First-principles data

Ba3Os2O7 in I4/mmm, #139; r2SCAN+rVV10 (remark: the magnetic order is undecided); largest atomic moment: 0.94 μB; magnetisation: 0.27 T; size of the spin polarisation at Fermi level: 74 %; lead of parallel spins over the best other order: 0.0 meV per magnetic atom
double perovskite Cs2NaInF6; Slack's formula on r2SCAN's elastic constants; lattice thermal conductivity at 300 K by Slack's formula: 2.3 W/(m K)